DFT results

At the PET-OMAD-S (machine-learned potential) level, HfTaW2Ge2 (#99) (remark: without LO-TO splitting) shows a highest-frequency Γ mode without LO–TO splitting of 249 cm⁻¹. According to vdW-DF3-opt2, CaGeSe2 (Fd-3m) (remark: without LO-TO splitting) has a highest-frequency Γ mode without LO–TO splitting of 231 cm⁻¹. According to HSE06 hybrid DFT, YbHg2P2 (#164) (remark: without LO-TO splitting) has a highest-frequency Γ mode without LO–TO splitting of 228 cm⁻¹. According to MACE-MPA-0 (machine-learned potential), In2MnZnF6 (#225) (remark: without LO-TO splitting) has a highest-frequency Γ mode without LO–TO splitting of 422 cm⁻¹. At the DFT (PBEsol) level, AuZn2Sn (#123) (remark: without LO-TO splitting) shows a highest-frequency Γ mode without LO–TO splitting of 136 cm⁻¹. According to PET-OMat-S (machine-learned potential), La3Cu4Ga4 (#217) (remark: without LO-TO splitting) has a highest-frequency Γ mode without LO–TO splitting of 255 cm⁻¹. According to DFT (PBEsol), Ba2Cu2Cd2O5 (C2/m) (remark: without LO-TO splitting) has a highest-frequency Γ mode without LO–TO splitting of 519 cm⁻¹. At the GFN1-xTB (tight binding) level, In5AlP5Sb (#156) (remark: without LO-TO splitting) shows a highest-frequency Γ mode without LO–TO splitting of 375 cm⁻¹. According to PET-OMat-S (machine-learned potential), Be4FeSn (#216) (remark: without LO-TO splitting) has a highest-frequency Γ mode without LO–TO splitting of 723 cm⁻¹. According to PET-MAD-S 1.6 (machine-learned potential), Sr4PbS5 (#87) (remark: without LO-TO splitting) has a highest-frequency Γ mode without LO–TO splitting of 227 cm⁻¹. According to DFT (PBEsol), ordered CdBeS0.5Se1.5 (#156) (remark: without LO-TO splitting) has a highest-frequency Γ mode without LO–TO splitting of 592 cm⁻¹. According to DFT (PBEsol), Mo3Pd (#223) (remark: without LO-TO splitting) has a highest-frequency Γ mode without LO–TO splitting of 254 cm⁻¹. At the DFT (PBEsol) level, Mg2AgCl5 (Cmcm) (remark: without LO-TO splitting) shows a highest-frequency Γ mode without LO–TO splitting of 349 cm⁻¹. At the PET-OMat-S (machine-learned potential) level, Pt4Zr4CN (C2/m) (remark: without LO-TO splitting) shows a highest-frequency Γ mode without LO–TO splitting of 614 cm⁻¹. At the SevenNet-0 (machine-learned potential) level, ordered TaMo0.5W0.5Co4 (#115) (remark: without LO-TO splitting) shows a highest-frequency Γ mode without LO–TO splitting of 355 cm⁻¹. According to PET-OMat-S (machine-learned potential), Ta2Al3Ti2 (#166) (remark: without LO-TO splitting) has a highest-frequency Γ mode without LO–TO splitting of 313 cm⁻¹.